Computed values

With optB88-vdW, we obtain for In2AlBAs4 in Amm2, #38 (at 3 gigapascals) an atomic volume of 23 Å³/atom.
With PET-OMat-S (machine-learned potential), we obtain for Ta3WMo2 in P4/mmm an atomic volume of 17 Å³/atom.